Simulation summary

At the DFT-PBEsol level, LaCoPoO₆ in P312 shows an electron effective mass of 1.34 m₀. At the r2SCAN+D3(BJ)-ATM level, Sr₂ZnO₂Br₂ in C2/m shows an electron effective mass of 0.38 m₀.